Computed values

Q: What does transition-state theory on optB88-vdW//r²SCAN+rVV10 (no better than guessing on published processes) give for the initial uptake of tetrakis(ethylmethylamido)hafnium with no inhibitor on bare NiSi(010), in the setting Pnma, whose b is the shortest axis versus amorphous SiO2 with 4.1 OH per nm² (precursor at 10 Pa) (remark: r2SCAN+rVV10 missed its lab check on sticking probabilities; first steps on ideal surfaces, not a film's selectivity; one patch of a glass that a learned potential made; the slab has a lower form; this approach missed its lab check on selectivity; uptake on NiSi(010) may be too high; uptake on SiO2 may be too high)?
A: The log10(rate on NiSi(010) / rate on SiO2) at 150 °C is 0.0 and the log10(rate on NiSi(010) / rate on SiO2) at 250 °C is 0.0.